Simulation summary

- GaTe, 2D sheet, uniaxially strained in-plane by +4%, normal to a shortest lattice vector, remaining dimensions unchanged: PBEsol+D3 electron affinity 3.65 eV
- MnBi2Te4, sheet: LDA electron affinity 4.49 eV
- ZrSnS2Se2, sheet: r2SCAN (remark: doubtful) electron affinity 6.25 eV
- BiSbSe3, 2D sheet: HSEsol electron affinity 5.09 eV
- ZnCd2Cl6, 2D sheet: HSE06 electron affinity 2.90 eV
- MoWS4, 2D sheet: PBEsol electron affinity 4.04 eV
- SnTi3S8, 2D sheet: HSEsol electron affinity 6.11 eV
- Ge2TeSe, 2D sheet, uniaxial Δa/a0 = +2%, with a the shortest lattice vector: HSE06@PBE (remark: doubtful) electron affinity 3.50 eV
- Al2TeSe, sheet: PBE (remark: doubtful) electron affinity 3.44 eV
- CdI2, 2D sheet, both in-plane lattice constants changed by +0.8%: MS2 electron affinity 3.72 eV
- MoWSe4, 2D sheet: PBEsol electron affinity 3.70 eV
- HfS2, 2D sheet: r2SCAN electron affinity 5.03 eV
- SnO2, 2D sheet: HSE06@PBE electron affinity 5.26 eV
- MoWTe4, 2D sheet, both in-plane lattice constants changed by +1.6%: HSE06@PBE (remark: doubtful: the k-points may have missed a band edge, or a crossing of bands) electron affinity 3.64 eV
- SnS, 2D sheet: HSE06 electron affinity 3.42 eV
- WSSe, sheet: PBE (remark: doubtful) electron affinity 4.06 eV
- Mo2SSe3, sheet, +2% uniaxial strain in its plane, at right angles to a shortest lattice vector: HSEsol (remark: doubtful) electron affinity 3.76 eV
- BiSbTe3, 2D sheet: PBEsol electron affinity 4.39 eV
- AsI3, 2D sheet, both in-plane lattice constants changed by +2%: PBE+D3(BJ) electron affinity 4.05 eV
- PtZrS2Se2, 2D sheet, uniaxial Δa/a0 = +1.5%, with a the shortest lattice vector: WC (remark: doubtful) electron affinity 5.29 eV
- GeSb2S4, sheet: PBE (remark: doubtful) electron affinity 6.00 eV
- SnSSe, 2D sheet, both in-plane lattice constants changed by +1.2%: PBEsol (remark: doubtful) electron affinity 5.17 eV
- MoWSeS2Te, 2D sheet, uniaxial Δa/a0 = +1.6%, with a the shortest lattice vector: PBE (remark: doubtful) electron affinity 4.39 eV
- HfPt2SSe5, sheet: PW91 (remark: doubtful) electron affinity 4.78 eV